First-principles data

With DFT (r2SCAN), we obtain for Mn substituting for Co at the coincidence interface of Si-terminated CoSi2(111) with N-terminated WC-type TaN(0001) (one solute atom per 0.86 nm², matched at 7:12 surface cells, rotated by 10.9°, TaN strained by -2.2% and -2.2%) (remark: this method missed its lab check; an idealized interface, with no sites tried inside the TaN; a lower structure may exist; the clean interface may be only metastable; the conductor would break within itself first; the fracture surfaces are metastable) a Rice-Wang embrittlement energy per solute atom, signed negative for embrittlers and positive for cohesion enhancers, solute ending up on the CoSi2 fracture surface of 0.64 eV and a W_sep(segregated) − W_sep(clean) per unit area, solute on the CoSi2 fracture surface of 0.12 J/m^2.